Calculated properties

| Compound | Symmetry | System | Theory | Remark | Result |
|---|---|---|---|---|---|
| tetragonal NbMo$_{2}$ | I4/mmm, No. 139 | - | r²SCAN+SOC | - | electronic density of states near the Fermi level (within about 0.2 eV) 0.440 states/eV per atom; average v$_{F}$ 7.956 10⁵ m/s |
| orthorhombic ScCu$_{2}$Si | Cmcm, No. 63 | (001)-oriented surface, 6.3 Å thick | BEEF-vdW | - | electronic density of states near the Fermi level (within about 0.2 eV) 0.641 states/eV per atom |
| trigonal Si$_{4}$CGe$_{3}$ | P3m1, No. 156 | (11-20)-oriented surface, 5.5 Å thick | r²SCAN+rVV10 | doubtful | electronic density of states near the Fermi level (within about 0.2 eV) 0.190 states/eV per atom |
| tetragonal V$_{4}$MoIr$_{5}$ | P4/mmm, No. 123 | (110)-oriented surface, 3.9 Å thick | DFT-LDA | doubtful | electronic density of states near the Fermi level (within about 0.2 eV) 1.165 states/eV per atom |
| Sr$_{2}$PdIn$_{2}$ | - | slab cut parallel to the (001) plane, thickness: approx. 11 Å, indexing: ordered cell, substitution: Al for outermost In | TASK | - | electronic density of states near the Fermi level (within about 0.2 eV) 0.586 states/eV per atom |
| In8Al | - | (100) film, about 10 Å thick, with Cd for the outermost In | r2SCAN meta-GGA | - | electronic density of states near the Fermi level (within about 0.2 eV) 0.388 states/eV per atom |
| hexagonal La$_{3}$RhNi$_{2}$Sn$_{3}$ | P-62m, No. 189 | - | r2SCAN meta-GGA | - | electronic density of states near the Fermi level (within about 0.2 eV) 0.400 states/eV per atom |
| V$_{2}$CSn MAX phase | P6$_{3}$/mmc, No. 194 | - | rev-vdW-DF2 | - | electronic density of states near the Fermi level (within about 0.2 eV) 0.710 states/eV per atom |
| AuAl | Pnma | - | rVV10 | - | electronic density of states near the Fermi level (within about 0.2 eV) 0.245 states/eV per atom |
| rhombohedral BaMgAuZn | R3m, No. 160 | (11-20)-oriented surface, 7.0 Å thick | DFT (PBEsol) | doubtful | electronic density of states near the Fermi level (within about 0.2 eV) 0.619 states/eV per atom |
| Cu3Sn | I4/mmm | (100) surface, 3.8 Å film | r2SCAN meta-GGA | doubtful | electronic density of states near the Fermi level (within about 0.2 eV) 0.419 states/eV per atom |
| tetragonal Ta$_{2}$AuAl | P4mm, No. 99 | - | r²SCAN+SOC | - | electronic density of states near the Fermi level (within about 0.2 eV) 0.493 states/eV per atom; average v$_{F}$ 4.007 10⁵ m/s |
| orthorhombic ZrMnP | Pnma, No. 62 | (010)-oriented surface, 7.2 Å thick | HSE06 hybrid DFT | - | electronic density of states near the Fermi level (within about 0.2 eV) 0.479 states/eV per atom; near-E$_{F}$ spin polarization 12.17 %; max. atomic spin moment m$_{s}$ 3.818 μB |
| rock salt chromium nitride | Fm-3m, No. 225 | (001)-oriented surface, 18.2 Å thick | TM | not the ground state | electronic density of states near the Fermi level (within about 0.2 eV) 0.790 states/eV per atom; near-E$_{F}$ spin polarization 75.68 %; max. atomic spin moment m$_{s}$ 2.668 μB |
| HfZrCoAs | - | (100) film, about 10 Å thick (on the ordered crystal's own axes), with Sb for the outermost As | DFT (PBEsol) | - | electronic density of states near the Fermi level (within about 0.2 eV) 0.798 states/eV per atom |
| orthorhombic MnPt$_{3}$Cu | Cmcm, No. 63 | - | r²SCAN+rVV10 | not the ground state | electronic density of states near the Fermi level (within about 0.2 eV) 0.705 states/eV per atom; near-E$_{F}$ spin polarization 15.81 %; max. atomic spin moment m$_{s}$ 4.048 μB |